Calculated properties

Compound; Space group; Functional; Formation energy [eV/atom]
TiNbC; P3m1; SevenNet-l3i5 (machine-learned potential); -0.60
rhombohedral ordered SnS0.5Te0.5; R-3m; PET-OMat-S (machine-learned potential); -0.34